{"compound": "MgPt3B", "space_group": "R-3m", "method": "r2SCAN", "absorption cross section per particle volume (C_abs/V) for a small sphere immersed in water, 400 to 700 nm [μm²/μm³]": 15, "absorption cross section per particle volume (C_abs/V) for a small sphere immersed in water, 700 to 1350 nm [μm²/μm³]": 4.9}
{"compound": "BaAg2GaGe", "space_group": "P4/nmm", "method": "r2SCAN", "absorption cross section per particle volume (C_abs/V) for a small sphere immersed in water, 400 to 700 nm [μm²/μm³]": 31, "absorption cross section per particle volume (C_abs/V) for a small sphere immersed in water, 700 to 1350 nm [μm²/μm³]": 5.5}
{"compound": "VCrRuGa", "space_group": "F-43m", "method": "r2SCAN", "absorption cross section per particle volume (C_abs/V) for a small sphere immersed in water, 400 to 700 nm [μm²/μm³]": 7.2, "absorption cross section per particle volume (C_abs/V) for a small sphere immersed in water, 700 to 1350 nm [μm²/μm³]": 3.6}
{"compound": "SrZn2GaSn", "space_group": "I4mm", "method": "r2SCAN", "absorption cross section per particle volume (C_abs/V) for a small sphere immersed in water, 400 to 700 nm [μm²/μm³]": 12, "absorption cross section per particle volume (C_abs/V) for a small sphere immersed in water, 700 to 1350 nm [μm²/μm³]": 6.7}
{"compound": "CePaN2", "space_group": "R-3m", "method": "r2SCAN", "absorption cross section per particle volume (C_abs/V) for a small sphere immersed in water, 400 to 700 nm [μm²/μm³]": 20, "absorption cross section per particle volume (C_abs/V) for a small sphere immersed in water, 700 to 1350 nm [μm²/μm³]": 9.9}
{"compound": "BaSr2Cu2", "space_group": "P4/mbm", "method": "r2SCAN", "absorption cross section per particle volume (C_abs/V) for a small sphere immersed in water, 400 to 700 nm [μm²/μm³]": 34, "absorption cross section per particle volume (C_abs/V) for a small sphere immersed in water, 700 to 1350 nm [μm²/μm³]": 7.3}
{"compound": "CuSb2", "space_group": "P-3m1", "method": "r2SCAN+rVV10", "absorption cross section per particle volume (C_abs/V) for a small sphere immersed in water, 400 to 700 nm [μm²/μm³]": 8.5, "absorption cross section per particle volume (C_abs/V) for a small sphere immersed in water, 700 to 1350 nm [μm²/μm³]": 2.2}
{"compound": "Y8Ge3AsTe4", "space_group": "R-3m", "method": "r2SCAN+rVV10", "absorption cross section per particle volume (C_abs/V) for a small sphere immersed in water, 400 to 700 nm [μm²/μm³]": 13, "absorption cross section per particle volume (C_abs/V) for a small sphere immersed in water, 700 to 1350 nm [μm²/μm³]": 4.0}